Simulation summary

Compound; Space group; System; Theory; Remark; Result
bare Si0.5Ge0.5(100), with buckled dimers (p(2×2)); -; "C atom (in C8H13Pt; bonded to 3 H and C) of reacted Pt(MeCp)Me3 (split into C8H13Pt (on Ge and Si) and CH3 (on Si)), coverage 0.82 per nm²"; r2SCAN ΔSCF on r2SCAN+rVV10 geometries; "its lab check passed, but had no case like this; one random arrangement of the alloy; other products may be lower"; core-level C 1s binding energy (from the vacuum level of the adsorbate-free surface, calibrated to one measured line) 290.29 eV
hydroxylated monoclinic HfO2(-111), with 2.3 terminal OH and 2.3 bridging OH per nm²; -; "F atom (bonded to C; one of 5 alike) of intact adsorbed hexafluoroacetylacetone (enol), coverage 0.76 per nm²"; HSE06 ΔSCF on r2SCAN+rVV10 geometries; "not checked against measurements; at best metastable, as a reacted form is lower; a bond of the surface opens"; core-level F 1s binding-energy shift (relative to F bonded to C in gaseous Hhfac, a mean over 5 such atoms) -0.96 eV
CH3 adsorbed on Al-terminated Al3Ta(110) precovered with 8.6 CH3O per nm²; -; 1.4 nm² cell; rev-vdW-DF2; "the surface itself rearranges; the layer rearranges into a higher form than its reference, and a lower one may exist; the layer has a lower arrangement that the search missed"; "net Bader charge on the adsorbate -0.76 e; work function change on adsorption -0.20 eV; highest harmonic wavenumber of the adsorbate 3029 cm-1"
tetragonal HfO2:Y,W (P42/nmc, 12.5% Y and 6.25% W relative to all cations); -; 0 GPa, Hf26Y4W2O64 quasirandom supercell, single configuration; HSE06 hybrid DFT; "not checked against measurements; the tetragonal cell is distorted, and is tetragonal only on average"; "shortest edge of the pseudocubic cell 5.087 Å; middle edge of the pseudocubic cell 5.121 Å; longest edge of the pseudocubic cell 5.211 Å"
initially bare Au(100), after adsorbing 17.8 F per nm²; -; reaction F(g) → F(surface), 1.34 nm² cell; rev-vdW-DF2//r2SCAN+rVV10; "r2SCAN+rVV10 missed its lab check; a rebuilt layer, which a real surface needn't reach"; mean reaction energy (from zero up to this coverage) -2.81 eV
bare Ir(111); -; "C atom (in C2H6N; bonded to 3 H and N; one of 2 alike) of the adsorbed product of the step Ta(NMe2)5 → Ta(NMe2)4* + NMe2*, coverage 0.98 per nm²"; r2SCAN on r2SCAN+rVV10 geometries; the product may have lower forms; "Bader charge of C (ground state) 0.36 e; Bader charge of C (with the core hole, counting its charge) -0.75 e; adsorbate's gain of Bader electrons with the core hole (which overstates the charge transfer) 0.68; range of the initial-state C 1s shifts over the like atoms (highest less lowest) 0.06 eV"
Si(100)-(2×1):H,NH2 (one of each per dimer, NH2 at the same end of every dimer in a row); -; "band of the Si-N stretch of NH bonded to Mo and Si (mixed with the Mo-N stretch of NH bonded to Mo and Si; the higher in wavenumber of 2 such; one mode per cell) at the reacting site after the step N-H* + MoO2Cl2 → N-MoO2Cl* + HCl, 1.2 nm² per periodic cell"; GGA-PBEsol; the product may have lower forms; harmonic wavenumber 848 cm-1
α-cristobalite SiO2(101) surface with 4.9 single silanol groups/nm²; -; "reaction Mg-O-H* + Zr(NMe2)4 → Mg-O-Zr(NMe2)3* + HNMe2 (next cycle's ligand exchange; following O-H* + MgCp2 → O-Mg(C5H5)* + CpH and then O-Mg(C5H5)* + H2O → O-Mg(OH)* + CpH; the grafted Mg is bonded to two O and one OH of the surface), A_cell = 1.63 nm²"; r2SCAN+rVV10; the starting surface has a lower form; "H-N distance at the transition state (a bond that the reaction forms) 1.48 Å; Zr-O distance at the transition state (a bond that the reaction forms) 2.14 Å; O-H distance at the transition state (a bond that the reaction breaks) 1.10 Å; Zr-N distance at the transition state (a bond that the reaction breaks) 2.24 Å; lower bound on the transition state's imaginary frequency 491 cm-1"
the reaction Mo(Cp)* + H* → Mo* + CpH* on Mo(110); -; -; harmonic transition-state theory on r2SCAN+rVV10//rev-vdW-DF2; "the same calculation in rev-vdW-DF2 missed its lab check on barriers; an adsorbate's ring lies on the surface, and has nearly left its metal; the saddle is only one stage's, and another may be higher; the barrier may be far too high, as the path may not begin at the reactant's lowest pose; DFT didn't follow the whole path"; "log10 of the forward rate constant in s⁻¹ (200 °C, per site at unit coverages) 1.5; log10 of the forward rate constant in s⁻¹ (300 °C, per site at unit coverages) 3.4; log10 of the forward rate constant in s⁻¹ (400 °C, per site at unit coverages) 4.8"
hydroxylated anatase TiO2(001) with 4.7 terminal OH/nm²; -; reaction O-H* + Sn(NMe2)4 → O-Sn(NMe2)3* + HNMe2 (first ligand exchange), in-plane supercell area 1.28 nm²; RPBE//r2SCAN+rVV10; "r2SCAN+rVV10 missed its lab check on barriers; a barrierless path may exist; a higher saddle may lie on the way; other bonds change too; the saddle covers only a later part of the step; the saddle covers only part of the step"; reverse barrier (from the adsorbed products) 0.08 eV
Gd-doped tetragonal (P42/nmc) ZrO2 with Gd on 12.5% of cation sites and compensating vacancies on 3.12% of O sites; -; epitaxially strained to the (001) plane of the polar phase at -2% biaxial strain, in its own lowest-energy orientation, single Zr28Gd4O62 SQS; DFT-LDA; the same calculation in r2SCAN+rVV10 missed its lab check; energy relative to the monoclinic film -75.0 meV per formula unit
Ge(100)-(2×1) with mixed SH/H termination, one SH and one H on every dimer, all SH on a common side of the row; -; etch step (*Ge)2(*GeH)Ge(SH) + HF(g) + HF(g) → (*Ge)2(*GeH)GeF + HF(g) + H2S(g) (HF replacing SH, with a second HF as the proton's relay), site Ge starting with bonds to S at 2.26 Å and to Ge at 2.45, 2.46, 2.50 Å, 1.28 nm² cell; rev-vdW-DF2//r2SCAN+rVV10; r2SCAN+rVV10 missed its lab check on barriers; "activation barrier (from the adsorbed state) 0.77 eV; overall barrier (largest rise from any state to a later one, desorption included) 1.05 eV"
4H-SiC; P63mc; Mo on Si's site, 4H polytype, charge -1, spin 3/2, on the quasi-cubic site of Si, about Cs symmetry; r2SCAN on HSE06 geometries; -; "net spin on all the C atoms 0.52 electrons; net spin on all the Mo atoms 1.86 electrons; net spin on all the Si atoms 0.63 electrons"
LiF(100); -; reaction Li(en)* + F* → Li vacancy + LiF(en)(g) (en = ethylenediamine) at a top Li atom (originally bonded to 5 F), 1.18 nm² slab cell; r2SCAN+rVV10; not checked against measurements; desorption energy of the etch product 3.53 eV
SiCH3 adsorbed on Si-terminated HfSi(210) (axes b < c < a); -; -; rev-vdW-DF2; this method missed its lab check; formation energy (against CH4(g), SiH4(g) and H2(g)) 0.22 eV
cubic yttrium oxide; Ia-3; substitutional fluorine impurity at the oxygen site (FO), net magnetization 1 μB (q = 0), 0 μB (q = -1), metastable geometry for q = 0; DD-r2SCAN + one-dimensional multiphonon theory with HSE06 coupling; "it has rearranged away from the named sites; such values missed their lab check badly, and real capture can be far faster"; direct multiphonon capture cross-section at 300 K (electron capture at charge 0) 9.6e-15 cm²
interstitial Cl in non-crystalline In-Ga oxide of metal ratio In:Ga = 2:1; -; where at charge -1 it settles as chloride, Cl forming 2.49 Å and 2.86 Å bonds to In, Fermi level at the bottom of the conduction band, ½Cl2 as the reference state; r2SCAN meta-GGA; "a learned potential made the glass; not checked against measurements; one site in one model"; formation energy (charge -1) -0.81 eV
bare Co(0001) slab; -; "surface Co atom (bonded to 9 Co, and to Cl and Ta of the adsorbate; 0.1 Å above the adsorbate-free surface's top heavy atom; one of 2 alike) beside intact adsorbed TaCl5, 1.19 nm⁻² coverage"; r2SCAN+rVV10; -; "shortest bond length Co-Co 2.46 Å; longest bond length Co-Co 2.50 Å; bond length Co-Cl (to the adsorbate) 2.37 Å; bond length Co-Ta (to the adsorbate) 2.77 Å"
Ta; P42/mnm; Ni migration by the interstitial mechanism; RPBE on r2SCAN geometries; "the same calculation in r2SCAN missed its lab check; a lower path may be missing"; energy of the highest saddle above the substitutional guest 2.73 eV
Cu(001)/P4mm-PbTiO3(001)/Cu(001) junction in short circuit; -; film of 16 cation planes ending in TiO2 below and PbO above, copper (fcc) electrodes adopting the film's in-plane lattice, abrupt single-domain model, polarized toward the top interface by spontaneous reversal from the opposite polarity, planes counted from the interface P points away from; r2SCAN+rVV10; "not checked against measurements; the electrode is strained by up to 8.7%"; "out-of-plane polar cation-anion offset in cation plane 1 0.33 Å; out-of-plane polar cation-anion offset in cation plane 2 0.35 Å; out-of-plane polar cation-anion offset in cation plane 3 0.30 Å; out-of-plane polar cation-anion offset in cation plane 4 0.38 Å; out-of-plane polar cation-anion offset in cation plane 5 0.29 Å; out-of-plane polar cation-anion offset in cation plane 6 0.39 Å"
SiCl4* → SiCl3* + Cl*, Co/Si-terminated CoSi(100), 0.6 iPr-dad nm⁻² precoverage; -; 1.56 nm² cell, iPr-dad: 1,4-diisopropyl-1,4-diazabutadiene; r2SCAN+rVV10//rev-vdW-DF2; "the same calculation in rev-vdW-DF2 missed its lab check on clean surfaces' barriers; DFT didn't follow the whole path; the slab's lower magnetic state isn't used"; activation barrier from the adsorbed reactant 0.32 eV
amorphous SiO2 between TaN(001) electrodes with 4.0 more O per nm²; -; "Ta atom (bonded to 6 N at 1.78 to 2.54 Å; bonded to the added N; in the electrode's outer plane) at interstitial N (2.0 Å into the amorphous SiO2 from the electrode's outer plane) in a stack"; r2SCAN meta-GGA; "one small model of the interface; atoms move off their sites"; Bader charge of Ta (ground state) 2.38 e
gas-phase oxidative addition Pt(acac)2 + CH4 → PtH(acac)2(CH3); -; acac: acetylacetonate; PBE0-D3(BJ)//ωB97X-D3(BJ); the same calculation in ωB97M-V missed its lab check on activation energies; transition-state enthalpy at 298 K (relative to the separated reactants, singlet path, step 2 of 2) 154.2 kJ/mol
the reaction MoCl4* → MoCl3* + Cl* on Si-terminated tetragonal MoSi2(112) precovered with 8.1 Cl per nm²; -; 1.24 nm² cell; harmonic transition-state theory on rev-vdW-DF2; "this method missed its lab check on clean surfaces' barriers; the surface itself rearranges; the layer has a lower arrangement that the search missed; may include a further rebuilding of the surface; no saddle, and the path may rise further; may be too fast, as any rise to the separated fragments isn't counted"; "log10 of the forward rate constant in s⁻¹ (200 °C) -8.2; log10 of the forward rate constant in s⁻¹ (300 °C) -5.1; log10 of the forward rate constant in s⁻¹ (400 °C) -3.0"
shorted MFM capacitor with a Pca21 Hf0.5Zr0.5O2(001) ferroelectric layer and SrVO3(001) electrodes (SrO termination); -; 8 cation planes thick, ordered alloy, cubic perovskite SrVO3 strained to fit the film, abrupt single-domain model, polarization counted from cubic fluorite; LDA on r2SCAN+rVV10 geometries; "the same calculation in r2SCAN+rVV10 missed its lab check; the electrode is strained by up to 6.8%; sensitive to spin; includes any change in the interface's bonding"; change in the electron barrier on polarization switching (pointing away from the electrode minus toward it) -0.72 eV
O vacancy with one H inside, in amorphous SnZnO (cation ratio Sn:Zn = 1:2); -; -; HISS; "a learned potential made the glass; not checked against measurements"; "standard deviation over sites of the reaction energy per H of filling the vacancy from H2 gas (charge 0 when empty and +1 when filled, Fermi level at the conduction band minimum) 0.33 eV; standard deviation over sites of the reaction energy per H of filling the vacancy from H2 gas (charge +2 when empty and +1 when filled, Fermi level at the conduction band minimum) 0.48 eV"
the reaction Rh(EtCp)(cod)* + O* → Rh(cyclo[C(CHCH3)CHCHCHCH])(cod)* + OH* on Rh(111); -; cod: 1,5-cyclooctadiene; harmonic transition-state theory on r2SCAN+rVV10//rev-vdW-DF2; "the same calculation in rev-vdW-DF2 missed its lab check on barriers; an adsorbate's ring lies on the surface, and has nearly left its metal; the barrier may be too low, as DFT didn't follow the whole path; the slab's lower magnetic state isn't used"; log10 of the backward rate constant in s⁻¹ (300 °C, per site at unit coverages) -10.3
tetragonal zirconium silicate; I41/amd; substitutional sulfur impurity at the oxygen site (SO); HSE06 hybrid DFT; the host's gap may be too narrow; "transition level above valence band (+4/+2) 1.46 eV; transition level below conduction band (+4/+2) 5.00 eV; transition level above valence band (+2/0) 1.78 eV; transition level below conduction band (+2/0) 4.68 eV"
reaction Ru(hfac)2(CO)2* → Ru(hfac)2(CO)* + CO* on Ru(0001) precovered with 15.7 Zn per nm²; -; 1.59 nm² cell, hfac: hexafluoroacetylacetonate; harmonic transition-state theory on RPBE//rev-vdW-DF2; may be too fast, as any rise to the separated fragments isn't counted; log10 of the reaction probability per collision from the gas (300 °C) -33.0
Fe(C2HO4)(H2O)4⁺ (aq); -; "octahedral, quintet, ligand bound by 2 carboxyl O, protonated at carboxyl O; ligand, in any protonation state: oxalate"; B3LYP-D4/C-PCM with 12 explicit outer waters; -; "mean bond length from Fe to the ligand's carboxyl O 2.178 Å; mean bond length from Fe to water 2.150 Å; number of hydrogen bonds donated to the outer waters 9; number of hydrogen bonds accepted from the outer waters 5"
NbC; Fm-3m; dissolved Ti, rich limits set by the pure elements or spontaneous vacancies, ignoring other compounds; r2SCAN meta-GGA; "not checked against measurements; this route is in doubt"; "equilibrium activation energy of diffusion as an interstitial, from its most stable site (Nb-rich) 10.35 eV; equilibrium activation energy of diffusion as an interstitial, from its most stable site (C-rich) 10.42 eV"
amorphous In-Ga-Zn-O (In:Ga:Zn = 1:1:4); -; "O atom (bonded to 3 Zn; 3.49 Å from the defect) at interstitial H (charge -1; as a hydroxyl; nearest metals Zn at 2.3 Å, Zn at 2.5 Å, Zn at 2.5 Å, Zn at 2.6 Å and Ga at 2.9 Å)"; r2SCAN meta-GGA; "such values missed their lab check; a learned potential made the glass; it may ionize in a larger cell; metals trap two of the electrons, and in HSE06 such forms are almost never as stable as charge +1; includes a lasting rearrangement of the glass"; "quadrupole coupling C_Q of ¹⁷O 5.02 MHz; field-gradient asymmetry η 0.49"